Calculated properties

compound	symmetry	case	functional	remark	computed direct gap Eg,dir [eV]	measured
TiO2	Pmmn	-	DFT (r2SCAN)	-	3.483	TiO2 (anatase, I41/amd): smallest direct gap = 3.5 eV
TiTeSe₂S₂	P1̄, #2	under biaxial strain of +2.4% in the (100) plane	r²SCAN+D3(BJ)	-	0.294	-
GaAl₂P₃	Imm2, #44	+2% strain applied along the [100] axis	B3LYP	-	3.299	-
CN	Pnnm, #58	-	HISS	-	7.140	-
ordered Sn₀.₅Si₀.₅O₂	Cmmm, #65	under biaxial strain of -4.5% in the (001) plane	DD-r²SCANH	-	6.289	-
CsPbBr₃	Cmcm, #63	-	hybrid DFT (HSE06)	-	3.686	-
SrNb₂S₆	C2/m, #12	-	hybrid DFT (HSE06)	-	1.853	-
Pb₃Si₅	I4̄2m, #121	-	hybrid DFT (HSE06)	doubtful	0.254	-
rock-salt SrSe	-	(001) biaxial strain, ε∥ = -3.6%, ε⊥ = 0	mBEEF	-	3.435	unstrained SrSe (NaCl structure, Fm-3m): smallest direct gap = 4.47 eV (2 K, at X)
CsKLi₂ZrSe₄	P2, #3	-3% strain applied along the [100] axis	hybrid DFT (HSE06)	-	3.437	-
Li₂MgGeTe₄	I4̄, #82	under biaxial strain of +2% in the (001) plane	hybrid DFT (HSE06)	-	2.147	-
ordered In₀.₇₅Al₀.₂₅As	P3m1, #156	-	AM05	-	0.148	-